DFT results

When Ta2NiSe5 (#63) (r2SCAN-relaxed structure, a < b < c) is calculated with LAK + Boltzmann transport with a constant relaxation time (remark: the same calculation in r2SCAN missed its lab check on Hall coefficients for a constant mean free path; without dispersion, so weakly bound layers or chains may lie too far apart; the mean Hall coefficient's sign depends on the scattering that is assumed; so anisotropic that a polycrystal's value can lie far from the mean), the ordinary R_H at 295 K (H ∥ a, low-field limit, negative if electron-like) is -18.8 ×10⁻¹⁰ m³/C, the ordinary R_H at 295 K (H ∥ b, low-field limit, negative if electron-like) is 126 ×10⁻¹⁰ m³/C, the low-field ordinary Hall coefficient R_H at 295 K for B ∥ c is -72.8 ×10⁻¹⁰ m³/C and the direction-averaged ordinary low-field Hall coefficient R_H at 295 K (negative for electrons) is 11.3 ×10⁻¹⁰ m³/C.
We ran LDA on r2SCAN geometries on the four-layer hexagonal inclusion on (111) in GaP (#216) (both interfaces combined) and found that its electron potential-energy step across the fault, towards the cation face is -0.034 eV.
We ran HSE06 (relaxed in HSE06) on substitutional F on the O site in amorphous In-Ga-O (In:Ga = 2:1) (O site originally coordinated by Ga (1.83 Å) and two In (2.03, 2.11 Å), E_F at the CBM, referenced to ½F2 and ½O2) (remark: a learned potential made the glass; not checked against measurements; one site in one model) and found that its defect formation energy E^f[X^q] for q = +1 is -0.94 eV.
We ran HSE06 on r2SCAN+rVV10 geometries on the 180° domain wall on (010) in polar orthorhombic (Pca21) HfO2 (with the tetragonal pattern reversed and the polar layers shifted by half a cell, strained across the polar axis by 0% along a and +1.5% along b) (remark: not checked against measurements; the cell's two walls differ) and found that its domain wall energy per unit area is 340.5 mJ/m² and its E_m of the whole wall for one step, with O retained in its cation tetrahedron is 228.3 mJ/m².
When lanthanum–gallium co-doped tetragonal ZrO2 (P42/nmc), on 3.12% and 3.12% of cation sites respectively, with 1.56% of O sites vacant as compensation (unstressed, disorder represented by a single Zr30LaGaO63 quasirandom cell) is calculated with r2SCAN+rVV10, the effective coordination number of oxygen is 3.3 and the mean bond length of oxygen atoms is 2.145 Å.
We ran PBEsol on Pd3 cluster on W(110) (unreacted adsorbed state) (remark: the same calculation in r2SCAN+rVV10 missed its lab check) and found that its energy of the heaped or upright form less the flat-lying form is 2.73 eV.
When an O atom (neighbours Zn at 1.91 Å (which has 4 O), Zn at 1.98 Å (4 O), Zn at 1.99 Å (5 O), Zn at 2.05 Å (5 O); 3.42 Å from the defect) at an O vacancy (charge +1; the missing O was bonded to 1 In and 3 Zn; nearest metals Zn at 1.9 Å, Zn at 1.9 Å, Zn at 2.5 Å, In at 2.6 Å and In at 3.3 Å) in a-InZnO (In:Zn = 1:3) is calculated with LAK on r2SCAN geometries (remark: not checked against measurements; a learned potential made the glass; it may ionize in a larger cell; this form is never the stable one in HSE06), the contact hyperfine parameter for O-17 is -34.8 MHz, the smallest-magnitude principal value of the ¹⁷O hyperfine tensor is -28.8 MHz, the ¹⁷O hyperfine coupling A_yy (intermediate-magnitude principal value) is -28.9 MHz and the ¹⁷O hyperfine principal value (largest in magnitude) is -46.8 MHz.
When a C atom (bonded to H and 2 C) of gaseous N,N'-dimethyl-2,4-pentanediimine (enamine) (Hnacnac) (isolated gas-phase molecule) is calculated with RPBE ΔSCF on r2SCAN+rVV10 geometries, the binding energy E_b of the carbon 1s level with respect to the vacuum level on a scale anchored to one measured peak is 288.86 eV and the carbon 1s core-electron binding energy shift (ΔCEBE) from C bonded to 4 H in gaseous CH4 is -1.98 eV.
When Ga on Al's site at the intrinsic stacking fault on (111) in Al (Fm-3m) is calculated with r2SCAN (remark: this method missed its lab check), the Δγ per 1% of sites (dilute random solution estimate) is -1.5 mJ/m².
We ran r2SCAN on Zr solute at the fcc Cu Σ5 (001) twist grain boundary (replacing Cu at the most compressed boundary site, coverage of one solute atom per 0.64 nm²) (remark: this method missed its lab check) and found that its energy change on moving the solute from a substitutional site in bulk Cu to the segregation site is -0.86 eV.
When the gas-phase reaction Ga(EtCp) → Ga + EtCp is calculated with CCSD(T)//PBE0-D3(BJ) (remark: not checked against measurements), the bond strength as the dissociation enthalpy at T = 298 K is 347.6 kJ mol⁻¹.
When an inhibitor layer of hexanethiol (bound by HexSH → C6H13S* + H*, opening a bond of the surface) on amorphous Si3N4 with 4.3×10¹⁴ cm⁻² NH2 and 4.3×10¹⁴ cm⁻² NH (lateral cell area: 1.16 nm²) is calculated with HSE06-D3(BJ)//r2SCAN+rVV10 (remark: r2SCAN+rVV10 missed its lab check on layers' densities and losses; one patch of a glass that a learned potential made; sensitive to the site; the slab has a lower form; this layer may not form), the incremental reaction energy per molecule from 0 to 0.9 molecules per nm² is -1.76 eV, the incremental reaction energy per molecule from 0.9 to 1.7 molecules per nm² is -1.18 eV, the incremental reaction energy per molecule from 1.7 to 2.6 molecules per nm² is -0.80 eV and the incremental reaction energy per molecule from 2.6 to 3.4 molecules per nm² is -0.12 eV.
When the (110)-oriented θ-CuAl2 (Al-terminated)–Si–θ-CuAl2 (Al2-terminated) sandwich with 8.2 interlayer atoms per nm² (layers listed bottom to top, close-packed directions aligned) is calculated with r2SCAN (remark: an idealized interface), the net Bader charge of the Si normalized to interface area is -11.3 e/nm².
When the unimolecular decomposition of TiBr2(g) to TiBr(g) and Br(g) is calculated with ωB97M-V//ωB97X-D3(BJ) (remark: not checked against measurements), the bond dissociation energy (BDE) at 0 K is 4.29 eV.
When a substitutional nitrogen impurity (N_O) in amorphous In-Ga-Zn-O of composition In:Ga:Zn = 3:1:1 (charge +1, as N bonded to an O, with O bonded to In at 2.21 Å, In at 2.22 Å, In at 2.36 Å, and N bonded to Zn at 2.06 Å, In at 2.09 Å, In at 2.14 Å) is calculated with r2SCAN (remark: a learned potential made the glass), the O-N bond length is 1.573 Å, the highest local vibrational mode frequency of the defect (harmonic, frozen host) is 724 cm-1, the atoms-in-molecules (AIM) charge on that oxygen atom is -0.92 e and the atoms-in-molecules (AIM) charge on that nitrogen atom is -0.90 e.
We ran transition-state theory on optB88-vdW//r2SCAN+rVV10 on MoO2Cl2 adsorbed on a full inhibitor layer of ethanol (bound by EtOH + OH* → C2H5O* + H2O; 3.4 per nm²), less one molecule per cell, on amorphous SiO2 with 4.1×10¹⁴ OH/cm² (10 Pa gas pressure, 1.45 nm² cell) (remark: not checked against measurements; one patch of a glass that a learned potential made; the slab has a lower form; with estimated vibrations) and found that its log10(θ) at adsorption-desorption equilibrium for the intact molecule, 400 °C, reactions ignored is -7.9.
We ran scalar-relativistic LDA on the helium–aluminum neutral-atom pair in isolation (most stable electronic state found within the spin-unrestricted approach) (remark: unlike r2SCAN's) and found that its net number of unpaired spins at a separation of 0.4 Å is 1.
When a C atom (in C9H17N2Zr; bonded to H, 2 C and Zr; one of 5 alike) of reacted ZrCp(NMe2)3 (split into C9H17N2Zr (on Mo and O) and C2H6N (on Mo)) on half-monolayer (2×1) phase of O in triply coordinated sites on Mo(110) (adsorbate coverage of 0.89 per nm²) is calculated with r2SCAN ΔSCF on r2SCAN+rVV10 geometries (remark: not checked against measurements; other products may be lower), the core-level C 1s binding-energy shift (relative to C bonded to H, 2 C and Zr in gaseous ZrCp(NMe2)3, after adding the adsorbate-free surface's work function) is 0.19 eV, the initial-state part of the C 1s shift (relative to C bonded to H, 2 C and Zr in gaseous ZrCp(NMe2)3, after adding the adsorbate-free surface's work function) is 1.75 eV and the final-state (screening) part of the C 1s shift (relative to C bonded to H, 2 C and Zr in gaseous ZrCp(NMe2)3, after adding the adsorbate-free surface's work function) is -1.56 eV.
When Sc substituting for Cd at the (111) coherent twin boundary in CdTe (#216) (rotation-type twin, total supercell charge +1) is calculated with r2SCAN (remark: not checked against measurements), the dopant segregation energy at the site closest to the fault plane, taken from the side of the polar fault with the lower dopant energy, negative values meaning segregation is favored is -0.012 eV.
We ran rev-vdW-DF2 on the reaction CCCCC* → CCCC* + C* on Si-terminated CoSi2(111) (remark: this method missed its lab check; the surface itself rearranges; the barrier may be far too high, as the path may not begin at the reactant's lowest pose) and found that its intrinsic activation energy of the surface step, from the adsorbed reactant is 1.45 eV.
When an O vacancy with added 2 H near the interface of monoclinic HfO2(001) on amorphous SiO2 (0.5 Å into the monoclinic HfO2 from interface 2) is calculated with r2SCAN (remark: one site in one model; a metastable level in HSE06; includes a wider rearrangement of the stack; the same calculation in HSE06 missed its lab check), the height of the +1/0 charge-state transition level above the valence band maximum of monoclinic HfO2 is 1.04 eV.
When an As atom (bonded to 3 C) of gaseous triethylarsine (AsEt3) (isolated gas-phase molecule) is calculated with PBEsol ΔSCF on r2SCAN+rVV10 geometries (remark: its lab check passed, but lacked some of these elements), the arsenic 3d5/2 core-electron binding energy shift (ΔCEBE) from As bonded to 3 H in gaseous AsH3 is -1.66 eV.
When the gas-phase reaction AsF → As + F is calculated with ωB97M(2)//PBE0-D3(BJ), the bond strength as the dissociation enthalpy at T = 298 K is 406.6 kJ mol⁻¹.
We ran PBEsol on r2SCAN+rVV10 geometries on anatase-phase TiO2 in which 1 Nd and 1 Ta replace Ti atoms in a cell of 8 formula units (most stable configuration found, fully relaxed cell, P1 symmetry, ideal anatase axes with a ≤ b) (remark: not checked against measurements) and found that its a-axis Born effective charge averaged over the Ta atoms is 8.80 e, its average Born dynamical charge of Ta along b is 7.07 e, its mean tantalum Born dynamical charge along c is 7.14 e, its a-axis Born effective charge averaged over the O atoms is -3.08 e, its average Born dynamical charge of O along b is -3.01 e and its mean oxygen Born dynamical charge along c is -2.67 e.
We ran r2SCAN on a free-standing 2.35 nm thick (10-10) film of Ru (P63/mmc) (20 atomic layers, both faces Ru-terminated and cut 0.78 Å above the next layer, 300 K, current along [1-210]) (remark: not checked against measurements; magnetic here, unlike the bulk, perhaps spuriously; functionals differ widely on its moments) and found that its Sharvin conductance per unit width is 37.1 G₀/nm, its ballistic conductance per unit area is 1.22 ×10¹⁵ S/m², its ballistic conductance per area normalized to the bulk value is 0.840, its (σ/τ)/(σ/τ)_bulk at equal constant τ is 0.694 and its proportion of the ballistic conductance G_bal in the spin channel with the higher transmission is 50 %.
When a self-supporting film (orientation (111), thickness 0.89 nm) of Ir (#225) (thickness 4 ML, temperature 300 K, current direction [1-21]) is calculated with PBEsol on rescaled r2SCAN geometries (remark: not checked against measurements), the Sharvin conductance per unit width is 18.4 G₀/nm, the ballistic conductance per unit area is 1.61 ×10¹⁵ S/m², the ballistic conductance per area normalized to the bulk value is 0.794 and the (σ/τ)/(σ/τ)_bulk at equal constant τ is 0.647.
When WCl3(NH2)(g) dissociating to WCl3(g) and NH2(g) is calculated with r2SCAN-D4//ωB97X-D3(BJ) (remark: not checked against measurements), the bond dissociation energy (BDE) at 0 K is 3.58 eV.
When the reaction Mg-O + H2O → Mg-OH + H-O of one molecule with one Mg-O bond in amorphous MgSiO3 (at one 3.04 Å bond picked as typical, with the attacked Mg bonded to 5 O, and the leaving O to 2 Si at angles of 77° and 149° to the bond) is calculated with rev-vdW-DF2 on r2SCAN+rVV10 geometries (remark: the same calculation in r2SCAN+rVV10 missed its lab check on reaction energies; a learned potential made the glass; other bonds change too; the search is unsure in glasses with a metal; the attacked bond doesn't fully break; counted from a lower form of the glass), the reaction energy ΔE referenced to the isolated molecule and the bare glass, negative if favorable is 0.69 eV.
When an O dangling bond (backed by one Si) with added H near the interface of SiO2 on Si(110) (5.8 Å into the amorphous SiO2 from interface 1) is calculated with r2SCAN (remark: one site in one model; a lower structure may be missing; the same calculation in HSE06 missed its lab check), the passivation energy E_pass vs. molecular H2 (E_F = E_v + E_g/2 of Si, exothermic if negative) is -2.04 eV.
We ran r2SCAN+rVV10 on r2SCAN geometries on an interstitial Mg atom in organosilicate glass (SiCOH) with 25% CH2 bridges (q = +2 e, Fermi level in mid-gap, arithmetic mean over the global-minimum sites of the cells) (remark: not checked against measurements; the glass is a bond-switching model) and found that its heat of solution relative to bulk Mg is 0.97 eV and its solution energy referenced to the isolated Mg atom is -0.85 eV.
We ran PBEsol + Boltzmann transport on MnP-type PtSi(010) with 15.0 O atoms per nm², deposited at random and annealed (mean of 2 samples, 134 Å² surface cell) (remark: the same calculation in r2SCAN missed its lab check on pure metals) and found that its diffuse scattering fraction 1 - p (0 for specular scattering) is 0.754, its (ρ_film − ρ_0)·t/2 for a thick film with two identical surfaces, averaged over current directions is 22.58 μΩ cm nm, its resistivity size-effect coefficient per surface, Δρ × t, thick-film limit, transport along [100] is 21.35 μΩ cm nm and its resistivity size-effect coefficient per surface, Δρ × t, thick-film limit, transport along [001] is 23.79 μΩ cm nm.
We ran r2SCAN on the silicon–vacancy complex (Si_Ge–V_O) in argutite (GeO2) (charge state 0) (remark: the vacancy's electrons may be shared out unevenly) and found that its Bader charge of one O atom 3.6 Å from the defect center is -1.28 e.